Rh2SbTe3 in Pc by DFT (r2SCAN) → bulk modulus K 106 GPa
MoInB in Cmcm by r2SCAN+rVV10 → atomic volume 14.8 A^3/atom
Ta2Te3 in R-3m by DFT (r2SCAN) → heat of formation -0.17 eV/atom
ZnGaAl2SiN5 in P21 by hybrid DFT (HSE06) → calculated minimum direct band gap 4.86 eV, calculated energy gap including spin-orbit interaction 4.85 eV, energy above the convex hull of competing phases 7 meV per atom